TlNpBr₆ (R3̄) by r2SCAN+rVV10 -> Np local moment 2.39 μ_B, Br local moment -0.08 μ_B
V₆NiGa (Pm3̄) by r2SCAN meta-GGA -> V local moment 0.32 μ_B, Ni local moment 0.30 μ_B
Na₂CrTi₃(PO₄)₆ (P1) by r2SCAN+U -> Cr local moment 1.75 μ_B
Cs₂RbNiBr₆ (P3̄m1) by r2SCAN+U+rVV10 -> Ni local moment 1.45 μ_B, Br local moment -0.06 μ_B
Sc2Zr (C2/m) by r2SCAN meta-GGA -> Zr local moment -0.05 μ_B
GdCoRu (Imma) by r2SCAN meta-GGA -> Gd local moment 7.29 μ_B, Co local moment -1.83 μ_B, Ru local moment -0.92 μ_B
NH₄CmP₄O₁₂ (C2/c) by r2SCAN meta-GGA -> Cm local moment m_Cm 6.51 μ_B
MnNi₁₄Al (P4/mmm) by r2SCAN meta-GGA -> Mn local moment 3.51 μ_B, Al local moment -0.04 μ_B
KCe2S4 (Fd-3m) by r2SCAN+rVV10 -> S local moment -0.02 μ_B
Y2HfSi2 (P4/mbm) by r2SCAN meta-GGA -> Y local moment 0.11 μ_B, Hf local moment 0.43 μ_B
Rh₂CuBi (Fm3̄m) by r2SCAN meta-GGA -> Rh local moment 0.08 μ_B
BaMn₂CmO₅ (P4/mmm) by r2SCAN+U -> Cm local moment m_Cm 6.50 μ_B
Ti₂Ni₃Ir₃ (Pmmm) by r2SCAN meta-GGA -> Ti local moment -0.06 μ_B
Y₁₂Ru₆In (Im3̄) by r2SCAN meta-GGA -> Y local moment 0.03 μ_B, Ru local moment 0.06 μ_B, In local moment -0.05 μ_B
Mg3MnAu4 (P4/mmm) by r2SCAN meta-GGA -> Mn local moment 4.22 μ_B
UTi3S8 (C2/m) by r2SCAN+rVV10 -> U local moment 1.51 μ_B